Compound & Symmetry & System & Functional & Remark & Calculated bandgap [eV] & experiment \\
\hline
Zr$_{2}$VC$_{2}$N & P$\bar{3}$m1, #164 & - & MS2 & - & 0.0 & - \\
Mo$_{3}$WC$_{4}$ & Cm, #8 & - & DFT (r2SCAN) & - & 0.0 & - \\
Fe$_{2}$GaV & Fm$\bar{3}$m, #225 & biaxial ε$_{∥}$ = -2.25%, (001) plane & MN15-L & doubtful: the gap is so narrow that the bands may be crossed or inverted & 0.1 & - \\
CdSn2As2 & R-3m & +1.5% shear strain between [11-20] and [1-100] & hybrid DFT (HSE06) & - & 0.0 & - \\
WMoSn & I4/mmm, #139 & 3 GPa & DFT (r2SCAN) & - & 0.0 & - \\
InN & - & +3% strain along the [1$\bar{1}$00] axis, no transverse cell relaxation & hybrid DFT (HSE06) & - & 0.5 & unstrained InN (wurtzite, P63mc): band gap = 0.7 eV (298 K, approximate) \\
rhombohedral Al$_{4}$C$_{3}$ & - & -4.5% uniaxial strain parallel to [1$\bar{1}$00] & hybrid DFT (HSE06) & - & 1.5 & unstrained Al4C3 (R-3m): band gap = 3.0 eV (approximate value) \\
Hf$_{3}$NbRu$_{2}$ & I$\bar{4}$m2, #119 & - & DFT-LDA & - & 0.0 & - \\
ZrSnS$_{4}$ & P$\bar{3}$m1, #164 & superlattice with a 2 + 2 repeat & HSE06+D3(BJ) & - & 1.8 & - \\
BaCdCu & P$\bar{6}$m2, #187 & - & r2SCAN+D3(BJ)-ATM & - & 0.0 & - \\
LaFBr2 & P63/mmc & -0.75% uniaxial strain along [11-20] & r2SCAN+D3(BJ) & - & 4.1 & - \\
AuCdAlTe$_{3}$ & Cm, #8 & - & DFT (PBEsol) & - & 0.0 & - \\